Simulation summary

Within r²SCAN+D3(BJ)-ATM, Ag2Pt3Pd3 in C2/m is found to have a ΔHf of -0.05 eV per atom. GaAl4Sb5 in I-4 was studied in r2SCAN meta-GGA, where its ΔHf equals -0.26 eV per atom. H2GaBr5 in P1 was studied in optB88-vdW, where its ΔHf equals -0.74 eV per atom. Bi3YO2S4 in Cm was studied in r²SCAN+D3(BJ) (remark: doubtful: it includes the strain energy of another functional's geometry), where its ΔHf equals -1.31 eV per atom.